DFT results

- TaS2 (space group R-3m, #166), 2D sheet, layer number N = 1: PBE+D3(BJ) ΔEf -1.04 eV per atom
- Sn2MgO3 (space group Cmme), sheet, 2 layers: rev-vdW-DF2 mean distance to the closest neighbouring atom 2.112 Å, z_max − z_min of the atomic positions 7.185 Å, average layer spacing d_avg 4.939 Å
- TiN: PBE DOS near EF (about ±0.2 eV) 0.396 states/eV per atom, average Fermi velocity 7.404 10⁵ m/s
- MoW6N7 (space group Cm, #8), neutral point defect V_{N} (site 4 of 7), 42-atom simulation cell: PBE mean outward relaxation of the nearest neighbours around the defect -0.034 Å, maximum host-atom displacement Δr_max 0.101 Å
- In6As3SbP2 (space group P31m): PBEsol lattice constant a 7.436 Å, unit-cell edge length c 7.054 Å, mass density 5.395 g/cc, mean distance to the closest neighbouring atom 2.602 Å, shortest interatomic distance d_min 2.550 Å
- ZrSnS2Se2 (space group Cm), sheet, 1 layer: PBE+D3(BJ) WF 6.00 eV
- CaCl2-type TiO2 (space group Pnnm), N substituting for O, under -1.5% of biaxial strain in the (100) plane, 1 in 32: HSEsol (remark: doubtful) calculated largest gap near EF 2.316 eV [experiment: undoped TiO2 (phase not stated): band gap = 3.1 eV (298 K)]
- Cu3Si (space group I4/mmm, #139), (1 0 0) surface plane, slab thickness = 7.2 Å: revPBE DOS near EF (about ±0.2 eV) 0.260 states/eV per atom
- In3Al3As5Sb (space group Cm): PBE ΔEf -0.30 eV per atom
- Ti3ScN4 (space group Cmmm, #65): GFN1-xTB (tight binding) bulk modulus B 175 GPa
- GeSi3 (space group R-3m, #166), point defect N_{Ge}, substitution level 1/8: GFN1-xTB (tight binding) calculated E_LUMO − E_HOMO 0.000 eV
- SnGeSe2 (space group Pmc2_1, #26), 2D sheet, 3L: rev-vdW-DF2 (remark: doubtful) electron affinity 4.48 eV